DFT results

Crystal, System, Method, Remark, Result
"aqueous cleavage of the Si-O bond of SiF-O at a corner of the prism Si6O9, on the edge between its two triangles, whose other corners bear H (a cluster model of SiO2) by HF with H3O⁺", "reactants plus 3 explicit H2O, preformed etchant complex conc. 1 M, associative mechanism", ωB97M-V/SMD//B3LYP-D4, this method missed its lab check; the change with temperature is unreliable, "Gibbs free energy barrier at 80 °C (largest rise from the reactants or any preceding minimum) 73.9 kJ mol⁻¹; log10 k (Eyring, per bond, k in s⁻¹, 80 °C, 1 M preassociated etchant) 1.9"
H2O-mediated scission of the Si-N bond in SiF2-NH of the SiF2NH(SiH2NH) ring (Si3N4 cluster model) in aqueous solution, "extra explicit H2O: 3, medium: pure water, mechanism: associative", ωB97M-V/SMD//B3LYP-D4, this method missed its lab check; the change with temperature is unreliable; ωB97M-V's Si-N barriers are far below those from measured etch rates, Gibbs free energy barrier at 80 °C (largest rise from the reactants or any preceding minimum) 37.2 kJ mol⁻¹; log10(k_Eyring/s⁻¹) per bond at 80 °C in pure water 7.4; Gibbs free energy barrier at 160 °C (largest rise from the reactants or any preceding minimum) 51.5 kJ mol⁻¹; log10(k_Eyring/s⁻¹) per bond at 160 °C in pure water 6.7